Calculated properties

Compound & Theory & Enthalpy of formation [eV/atom] \\
\hline
elpasolite Cs$_{2}$KAlF$_{6}$ & r2SCAN meta-GGA & -3.46 \\